Computed values

MoBaO3F2(1-10) slab [P-1]
functional: DFT-r2SCAN
VBM depth below vacuum: 7.63 eV